First-principles data

an orthorhombic (Pca2_1) Hf0.5Zr0.5O2(001) ferroelectric capacitor with Mo(110) electrodes at zero bias (8 cation planes thick, ordered alloy, bcc Mo strained to fit the film, abrupt single-domain model, polarization counted from cubic fluorite, with Hf in place of all the outermost cations at its top interface, polarized toward the top interface, planes counted from the interface that the polarization points away from) was studied in r2SCAN+rVV10 (remark: not checked against measurements), where its density of states at the Fermi level in cation plane 1 equals 0.084 per eV per cation, its density of states at the Fermi level in cation plane 2 equals 0.0052 per eV per cation, its density of states at the Fermi level in cation plane 3 equals 0.00028 per eV per cation, its density of states at the Fermi level in cation plane 4 equals 2.3e-05 per eV per cation, its density of states at the Fermi level in cation plane 5 equals 4.4e-05 per eV per cation and its density of states at the Fermi level in cation plane 6 equals 0.00067 per eV per cation.
Within r2SCAN+rVV10, an orthorhombic (Pca2_1) Hf0.5Zr0.5O2(111) ferroelectric capacitor with Ru(0001) electrodes at zero bias (6 cation planes thick, ordered alloy, hcp Ru strained to fit the film, abrupt single-domain model, polarization counted from cubic fluorite, with In in place of all the outermost cations and 1/2 O removed for each outermost cation at its top interface, polarized away from the top interface, planes counted from the interface that the polarization points away from) (remark: not checked against measurements) is found to have a density of states at the Fermi level in cation plane 1 of 0.069 per eV per cation, a density of states at the Fermi level in cation plane 2 of 0.0040 per eV per cation, a density of states at the Fermi level in cation plane 3 of 0.00022 per eV per cation, a density of states at the Fermi level in cation plane 4 of 0.00029 per eV per cation, a density of states at the Fermi level in cation plane 5 of 0.0054 per eV per cation and a density of states at the Fermi level in cation plane 6 of 0.11 per eV per cation.
a short-circuited RuO2(100)/Hf0.5Zr0.5O2(001)/RuO2(100) capacitor with a polar Pca2_1 film and O-terminated electrodes (8 cation planes thick, ordered alloy, rutile RuO2 strained to fit the film, abrupt single-domain model, polarization counted from cubic fluorite, with 1/2 O removed for each outermost cation at its top interface, polarized toward the top interface, polarity named as it started, planes counted from the interface that the polarization points away from) was studied in r2SCAN+rVV10 (remark: not checked against measurements; the film didn't stay uniform, so its phase and any polarization are only the starting ones; the relaxation didn't fully converge; an electrode reconstructed), where its density of states at the Fermi level in cation plane 1 equals 0.046 per eV per cation, its density of states at the Fermi level in cation plane 2 equals 0.0021 per eV per cation, its density of states at the Fermi level in cation plane 3 equals 0.00016 per eV per cation, its density of states at the Fermi level in cation plane 4 equals 1.5e-05 per eV per cation, its density of states at the Fermi level in cation plane 5 equals 1.5e-05 per eV per cation and its density of states at the Fermi level in cation plane 6 equals 0.00015 per eV per cation.
Within r2SCAN+rVV10, ferroelectric orthorhombic (Pca2_1) Hf0.5Zr0.5O2(111) sandwiched between short-circuited Rh(111) electrodes (6 cation planes thick, ordered alloy, fcc Rh strained to fit the film, abrupt single-domain model, polarization counted from cubic fluorite, with 1/2 O added and 1/2 H added for each outermost cation at its top interface, polarized away from the top interface, planes counted from the interface that the polarization points away from) (remark: not checked against measurements) is found to have a density of states at the Fermi level in cation plane 1 of 0.018 per eV per cation, a density of states at the Fermi level in cation plane 2 of 0.00095 per eV per cation, a density of states at the Fermi level in cation plane 3 of 5.8e-05 per eV per cation, a density of states at the Fermi level in cation plane 4 of 0.00019 per eV per cation, a density of states at the Fermi level in cation plane 5 of 0.0041 per eV per cation and a density of states at the Fermi level in cation plane 6 of 0.071 per eV per cation.